{"formula": "gas-phase dissociation Mo(cod)(CO)2 → Mo(CO)2 + cod", "case": "cod: 1,5-cyclooctadiene", "xc": "PBE0-D3(BJ)//ωB97X-D3(BJ)", "remark": "not checked against measurements; a ground state's spin is unsure", "BDE(0 K) [eV]": 2.99}
{"formula": "amorphous phase of In-Ga-Zn-O with 2:1:2 cation stoichiometry", "case": "O atom (bonded to 1 In, 1 Ga and 1 Zn at 1.83 to 2.28 Å), defect-free, quenched sample 4", "xc": "r2SCAN", "remark": "such values missed their lab check; a learned potential made the glass", "electric quadrupole coupling constant C_Q of the O-17 nucleus [MHz]": 4.58, "η (EFG)": 0.11}
{"formula": "clean (110) surface of molybdenum", "case": "tricarbonyl(cycloheptatriene)molybdenum adsorbed on a full inhibitor layer of trimethoxy(propyl)silane (bound by Si(nPr)(OMe)3 → SiC5H13O2* + CH2O* + ½ H2; 2.0 per nm²), 1.54 nm² cell, gas at 10 Pa", "xc": "transition-state theory on rev-vdW-DF2//r2SCAN+rVV10", "remark": "not checked against measurements; it binds more strongly between the inhibitors; with estimated vibrations", "log10(equilibrium coverage) of the molecularly adsorbed species at 250 °C, as a fraction of sites and with reactions neglected": -8.5}
{"formula": "4H-silicon carbide", "case": "(B_C + Cᵢ) complex, 4H polytype, charge 0, spin 1/2, on the quasi-cubic site of C, about Cs symmetry", "xc": "r2SCAN on HSE06 geometries", "remark": "this charge is never the stable one", "total spin population on the B atoms [electrons]": 0.07, "total spin population on the C atoms [electrons]": 0.65, "total spin population on the Si atoms [electrons]": 0.28}
{"formula": "amorphous InGaZnO₄", "case": "O atom (neighbours Ga at 1.89 Å (which has 4 O), Zn at 1.95 Å (4 O), In at 2.30 Å (6 O), In at 2.50 Å (5 O); 3.98 Å from the defect) at an O vacancy (charge +2; the missing O was bonded to 3 In and 1 Zn; nearest metals In at 2.1 Å, Zn at 2.2 Å, In at 2.4 Å, In at 2.9 Å and Ga at 3.0 Å), 1 eV broadening, energy scale calibrated to ZnO's measured peak", "xc": "LAK with a full core hole on r2SCAN geometries", "remark": "such values missed their lab check; a learned potential made the glass", "O K-edge absorption onset at a cross section of 0.25 Mb [eV]": 531.29, "center of gravity of the O K-edge absorption from 528 to 548 eV [eV]": 538.48, "oxygen K-edge absorption peak energy (1st of 3 peaks) [eV]": 532.6, "position of the 2nd of 3 oxygen K-edge absorption peaks [eV]": 538.2, "O K-edge absorption peak energy (3rd of 3 peaks) [eV]": 540.4}
{"formula": "amorphous phase of In-Ga-Zn-O with 10:1:1 cation stoichiometry", "case": "O atom (bonded to 2 In and 1 Ga; 3.20 Å from the defect) at an O vacancy holding one H (charge -1; as H on metal; the missing O was bonded to 4 In; nearest metals In at 1.7 Å, In at 1.9 Å, In at 2.2 Å, In at 3.1 Å and In at 3.7 Å)", "xc": "r2SCAN", "remark": "not checked against measurements; a learned potential made the glass; it may ionize in a larger cell; metals trap two of the electrons, and in HSE06 such forms are almost never as stable as charge +1; without the cell's charged background, about 0.2 eV higher per unit of positive charge; with the core hole its sign may differ", "ΔE_B(O 1s, initial state) with respect to the pristine-film O average [eV]": -0.14, "change in the atom's initial-state O 1s binding energy on introducing the defect [eV]": -0.01}
{"formula": "TaN", "sg": "P-6m2", "case": "WC-type structure, in shear on (11-22) along [-1-123], other stresses relaxed", "xc": "r2SCAN", "energy increase ΔE relative to the unsheared crystal at 21% shear strain [meV/atom]": 476.0, "energy increase ΔE relative to the unsheared crystal at 24.5% shear strain [meV/atom]": 644.7, "energy increase ΔE relative to the unsheared crystal at 28% shear strain [meV/atom]": 832.1, "energy increase ΔE relative to the unsheared crystal at 29.8% shear strain [meV/atom]": 927.9, "energy increase ΔE relative to the unsheared crystal at 31.5% shear strain [meV/atom]": 1029.2}
{"formula": "interstitial oxygen in amorphous indium gallium oxide (In:Ga = 1:1)", "case": "charge 0, as a peroxide ion, with O bonded to Ga at 1.90 Å, In at 2.43 Å, and O bonded to In at 2.12 Å, In at 2.14 Å", "xc": "r2SCAN", "remark": "a learned potential made the glass", "interatomic distance in the O–O bond [Å]": 1.452, "maximum harmonic wavenumber ν̃_max of the defect atoms, host held fixed [cm-1]": 928, "mean Bader charge on those oxygen atoms [e]": -0.70}
{"formula": "solid Ti(hmds)(C5H5)Cl2", "case": "molecular crystal, space group P-1, 2 formula units per primitive cell", "xc": "PBE0-D4//rev-vdW-DF2", "remark": "the same calculation in rev-vdW-DF2 missed its lab check on differences between like compounds", "static energy of sublimation ΔE_sub, phonons and molecular vibrations excluded [kJ/mol]": 107.0, "molar enthalpy of sublimation at T = 298 K, taken as the electronic sublimation energy minus 2RT [kJ/mol]": 102.0, "dispersion component (D4) of the static energy of sublimation [kJ/mol]": 115.0}
{"formula": "the gas-phase dissociation Pd(O2CH)⁻ (rearranged) → Pd⁻ + O2CH", "xc": "ωB97M-V//ωB97X-D3(BJ)", "remark": "not checked against measurements", "D(0 K) [eV]": 4.18}
{"formula": "MgCp2 adsorbed on Si(111), with one H on each top Si atom", "case": "coverage 0.87 per nm², intact", "xc": "r2SCAN+rVV10", "shortest nonbonded Mg···H distance between adsorbate Mg and surface H [Å]": 3.25}
{"formula": "clean Ge(001)-2×1", "case": "reaction B (second layer) + Ge (top layer) → B (top layer) + Ge (second layer) (direct exchange between the top two layers; the two bonded atoms swap places directly, with no adatom or vacancy to help), 2.56 nm² cell", "xc": "HSE06-D3(BJ)//r2SCAN+rVV10", "remark": "not checked against measurements; a bare dimer is flat rather than buckled in some state", "energy of reaction [eV]": 0.27, "reaction energy into the product at the optimal site identified [eV]": 0.09}
{"formula": "CCHC* → CHC* + C* on O-precovered Ru(0001) (3.9 O/nm²)", "case": "1.02 nm² cell", "xc": "RPBE//rev-vdW-DF2", "remark": "not checked against measurements", "ΔE_r (each adsorbed species calculated separately) [eV]": 0.51}
{"formula": "low quartz (silica)", "case": "(Hf_Si + V_O) complex, charge -1, spin 1/2, about C1 symmetry, nucleus: Si with 3 O at 1.68 Å and 1 Hf at 2.62 Å, 2.62 Å from the atom with the most spin", "xc": "DD-PBE0 on HSE06 geometries", "remark": "a lower, rearranged state exists", "net spin within the atom's Voronoi cell [electrons]": 0.161}
{"formula": "non-crystalline TiO₂ with 4.1 surface OH groups per square nanometer", "case": "tetrakis(dimethylamido)titanium adsorbed on a full inhibitor layer of aniline (bound by aniline + OH* → C6H6N* + H2O; 2.7 per nm²), less one molecule per cell,, 1.46 nm² cell", "xc": "transition-state theory on optB88-vdW//r2SCAN+rVV10", "remark": "not checked against measurements; one patch of a glass that a learned potential made; with estimated vibrations", "Arrhenius desorption activation energy of the intact molecule at 250 °C [eV]": 1.70, "base-10 logarithm of the rate constant for desorption of the intact molecule in s⁻¹ at 150 °C": 1.1, "base-10 logarithm of the rate constant for desorption of the intact molecule in s⁻¹ at 250 °C": 5.0, "base-10 logarithm of the rate constant for desorption of the intact molecule in s⁻¹ at 350 °C": 7.6}
{"formula": "ZB indium phosphide", "case": "point defect V_P, charge +2, spin 1/2, about C3v symmetry", "xc": "r2SCAN on HSE06 geometries", "remark": "this charge is never the stable one", "total spin population on the In atoms [electrons]": 0.69, "total spin population on the P atoms [electrons]": 0.30}
{"formula": "HCl/GaN(10-10) (1.0 molecules nm⁻² adsorbed on the clean surface)", "case": "reaction HCl(g) → HCl(surface, split or whole), 0.99 nm² cell", "xc": "r2SCAN+rVV10", "remark": "not checked against measurements", "average reaction energy from zero to this coverage [eV]": -3.15}
{"formula": "amorphous phase of In-Ga-Zn-O with 1:3:6 cation stoichiometry", "case": "O atom (bonded to 1 Ga and 2 Zn; 3.95 Å from the defect) at an O vacancy (charge +2; the missing O was bonded to 4 Zn; nearest metals Zn at 2.2 Å, Zn at 2.3 Å, Zn at 2.5 Å, Zn at 2.6 Å and Zn at 2.7 Å)", "xc": "HSE06 on r2SCAN geometries", "remark": "such values missed their lab check; a learned potential made the glass", "electric quadrupole coupling constant C_Q of the O-17 nucleus [MHz]": 5.26}
{"formula": "tungsten carbide", "sg": "P-6m2", "case": "H bound to the W vacancy, H next to 1 C", "xc": "r2SCAN", "energy quantum of the softest of the three localised hydrogen vibrations with the host held fixed [meV]": 80, "second-lowest of the three local vibrational mode energies of H (host atoms fixed) [meV]": 139, "highest H vibrational frequency ħω in the rigid-lattice approximation [meV]": 293}
{"formula": "the gas-phase reaction SiH2(NHtBu)2 + HF → SiHF(NHtBu)2 + H2", "xc": "transition-state theory on PBE0-D3(BJ)", "remark": "not checked against measurements; the barrier from the reactants' complex may be much higher", "log10(k′/s⁻¹), with k′ the pseudo-first-order rate constant at 100 Pa co-reactant and 200 °C": -8.6, "log10(k′/s⁻¹), with k′ the pseudo-first-order rate constant at 100 Pa co-reactant and 300 °C": -6.7, "log10(k′/s⁻¹), with k′ the pseudo-first-order rate constant at 100 Pa co-reactant and 400 °C": -5.3}
{"formula": "gas-phase electron-impact dissociative ionization BF₂(NH₃) + e⁻ → F⁺ + BF(NH₃) + 2e⁻", "xc": "B2GP-PLYP-D3(BJ)//ωB97X-D3(BJ)", "remark": "not checked against measurements; a ligand is only loosely held, with no true bond", "thermochemical threshold E_th(0 K) [eV]": 22.97}
{"formula": "the reaction CH2CH* → C2H2* + H* on Al-terminated Al3Ti(110)", "xc": "optB88-vdW//rev-vdW-DF2", "remark": "not checked against measurements", "ΔE_r (each adsorbed species calculated separately) [eV]": -0.04}
{"formula": "phosphosilicate glass with one P to eight Si (modelled as Si32P4O74)", "case": "one CH4 molecule, at one cell's lowest site, centred 3.07 Å from the nearest atom of the undisturbed glass, closest contact H to O 2.73 Å", "xc": "rev-vdW-DF2 on r2SCAN+rVV10 geometries", "remark": "not checked against measurements; the glass is a bond-switching model", "energy of solution from the gas phase (negative if energetically favourable) [eV]": -0.27}
{"formula": "clean (111) surface of copper", "case": "MoCl5 adsorbed on a full inhibitor layer of acetylacetone (enol) (bound by Hacac → C5H7O2* + ½ H2; 2.7 per nm²), 1.48 nm² cell", "xc": "transition-state theory on optB88-vdW//r2SCAN+rVV10", "remark": "not checked against measurements; the inhibitors move aside, over an unknown barrier; with estimated vibrations", "Arrhenius desorption activation energy of the intact molecule at 400 °C [eV]": 3.02, "base-10 logarithm of the rate constant for desorption of the intact molecule in s⁻¹ at 250 °C": -11.5, "base-10 logarithm of the rate constant for desorption of the intact molecule in s⁻¹ at 400 °C": -5.0, "base-10 logarithm of the rate constant for desorption of the intact molecule in s⁻¹ at 550 °C": -0.8}
{"formula": "the reactant complex of the gas-phase abstraction Rh(EtCp)(chd) + H → Rh(cyclo[C(CH2CH2)CHCHCHCH])(chd) + H2", "case": "doublet; chd: 1,3-cyclohexadiene", "xc": "r2SCAN-D4//ωB97X-D3(BJ)", "remark": "not checked against measurements", "relative enthalpy ΔH at 298 K (isolated reactants taken as zero) [kJ/mol]": -122.7}
{"formula": "*SiF₃I → *SiF₃ + *I on Mo₃Si(110) (Si-terminated)", "xc": "harmonic transition-state theory on RPBE//rev-vdW-DF2", "300 °C reverse rate constant per site at unit coverages, log10(k/s⁻¹)": 1.5, "log10 of the reaction probability per incident gas molecule at 300 °C": -8.1}
{"formula": "reaction cyclo[CH2CH2CH2CH2CH2]* → cyclo[CH2CH2CH2CH2CH]* + H* on Al-terminated γ-TiAl(110)", "xc": "harmonic transition-state theory on rev-vdW-DF2", "remark": "this method missed its lab check on barriers", "log10 k_fwd (s⁻¹) at 200 °C": -1.6, "log10 k_fwd (s⁻¹) at 300 °C": 0.8, "log10 k_fwd (s⁻¹) at 400 °C": 2.4, "300 °C reverse rate constant per site at unit coverages, log10(k/s⁻¹)": 2.5, "log10 of the reaction probability per incident gas molecule at 300 °C": -11.8}
{"formula": "β-Ga2O3 (C2/m) with B on 8.33% of the Ga sites (3.2×10²¹ cm⁻³)", "case": "periodic array of neutral dopants, site beside 4 O, at the undoped r2SCAN lattice, no spin-orbit coupling", "xc": "r2SCAN", "remark": "not checked against measurements", "E_V(doped) − E_V(undoped) with the host cores aligned [eV]": -0.030, "unfolded spectral weight of the valence band maximum [%]": 81, "VBM weight on B [%]": 0.0, "conduction-band shift ΔE_c relative to the undoped crystal, aligned at the host cores [eV]": 0.127, "conduction-band-edge spectral weight after doping [%]": 94, "B character of the CBM [%]": 1.0}
{"formula": "a Ge dangling bond (backed by two Ge and one O) near the interface of Al2O3 on Ge(001)", "case": "0.8 Å into the Ge from interface 1, the upper (001) face of Ge against Al2O3", "xc": "HISS", "remark": "one site in one model; the same calculation in HSE06 failed its lab check on Si and SiC", "0/-1 trap level above the germanium valence band edge [eV]": 0.31}
{"formula": "gas-phase ion-pair formation e⁻ + Ge(dmamp)2 → Ge(dmamp)⁺ + dmamp⁻ + e⁻", "case": "dmamp: 1-dimethylamino-2-methyl-2-propoxo", "xc": "ωB97M-V//ωB97X-D3(BJ)", "remark": "not checked against measurements", "thermochemical threshold E_th(0 K) [eV]": 7.37}
{"formula": "rutile TiO2", "case": "(110) film strained 25% of the way to the lattice of WO2, space group Imma, the ideal rutile cell's axes a ≤ b, single domain at 0 K and fixed strain", "xc": "LDA", "remark": "the same calculation in r2SCAN+rVV10 missed its lab check; undoped rutile TiO2 comes out much too soft", "cross-plane relative permittivity ε_r from the D–E chord between ±1 MV/cm": 109, "induced OOP polarization at a bias field of 1 MV/cm [μC cm⁻²]": 9.58, "out-of-plane energy storage density at 1 MV/cm [J/cm³]": 4.60}
{"formula": "fluorinated m-HfO₂(-111) with 18.3 F/nm²", "case": "reaction Hf* + 4 F* + 4 SiCl4(g) → Hf vacancy + HfCl4(g) + 4 SiFCl3(g) at a top Hf atom (originally bonded to already come out onto the surface, 6.3 Å from its site, and has 6 F), in a rebuilt form of the surface, 1.31 nm² cell", "xc": "ωB97M-V//r2SCAN+rVV10", "remark": "r2SCAN+rVV10 missed its lab check on which materials etch; the surface has many rebuilt forms, and lower ones may exist; the surface is metastable, as it has a lower form", "overall reaction energy per atom removed [eV]": 1.62}